Computed values

| Formula | Symmetry | Method | Shear elastic modulus [GPa] | Young's modulus of elasticity [GPa] | Poisson's ratio ν | Calculated density [g cm⁻³] | Hydrostatic bulk modulus [GPa] | Universal anisotropy factor A<sub>U</sub> |
|---|---|---|---|---|---|---|---|---|
| MgHf<sub>3</sub>N<sub>4</sub> | Pm-3m | r2SCAN meta-GGA | 191 | 460 | 0.20 | 11.3 | 260 | 0.05 |
| PtSn<sub>2</sub> | Pnnm | r2SCAN meta-GGA | 26.1 | 71.2 | 0.36 | 10.2 | 77.5 | 2.8 |